Q: What does HSE06 on r²SCAN geometries give for a Ga atom (bonded to 4 O at 1.84 to 1.88 Å) (the higher in coupling of 2 such) in non-crystalline Ga-Zn oxide of metal composition Ga:Zn = 5:1 (defect-free, quenched sample 3) (remark: such values missed their lab check; a learned potential made the glass)?
A: The quadrupole coupling C_Q of ⁷¹Ga is 25.4 MHz.